Computed values

* InAlAsSb in #59, (1 0 0) slab, 22.5 Å film: GGA-PBEsol (remark: doubtful) average DOS within approximately ±0.2 eV of the Fermi level 0.372 states/eV per atom
* Pt4Ag5 in #139: GGA-PBEsol average DOS within approximately ±0.4 eV of the Fermi level 0.717 states/eV per atom
* Zn3Ga2Si3N8 in Cmm2, neutral Zn-on-Ga antisite (next to 2 N), 32-atom cell, from the pure elements: r2SCAN meta-GGA (remark: doubtful) ΔEf 1.31 eV
* W2RuNi in #139: MACE-MPA-0 (machine-learned potential) (remark: without LO-TO splitting) maximum zone-center phonon frequency (no LO-TO splitting) 209 cm^-1
* Al11RhO18 in #1, middle pair: r2SCAN+rVV10 (remark: doubtful: the cells may differ in a second way, such as a distortion that only some of them made, so their differences needn't come from the stated change) pair interaction energy E_int (negative values indicate attraction) 1.671 eV
* Mn2RuC6N6 in P-31m, neutral Ru-on-Mn antisite, 30-atom cell: r2SCAN meta-GGA average outward displacement of the defect's nearest neighbors -0.151 Å, largest displacement of a host atom 0.214 Å
* MgCd3SSe3 in #8, (0 1 0) slab, 10.6 Å film: r2SCAN+D3(BJ) (remark: doubtful: it includes the strain energy of another functional's geometry) surface formation energy 0.49 J/m²
* Zr5Ni2 in #15, (1 0 0) slab, 7.6 Å film: HSE06 hybrid DFT calculated band-gap energy 0.00 eV